Formula, Space group, Method, Remark, Result
BaLaCrS4, I4mm, r²SCAN+rVV10, or more, maximum directional electron effective mass 50 m_0
SrLaCrS4, I4mm, r²SCAN+rVV10, or more, maximum directional electron effective mass 50 m_0
Ba4SnS5, I4/mmm, "a calculation of effective masses (r²SCAN on HSE06's structure, without spin-orbit coupling)", or more, maximum directional electron effective mass 50 m_0; largest principal effective mass of holes 50 m_0
Cl₃Rb₄SbZn, P6₃/mmc, "a calculation of effective masses (r²SCAN on HSE06's structure, without spin-orbit coupling)", or more, maximum directional electron effective mass 50 m_0; largest principal effective mass of holes 50 m_0
I₇LaMg₂, C2/m, r²SCAN+rVV10, or more, maximum directional electron effective mass 50 m_0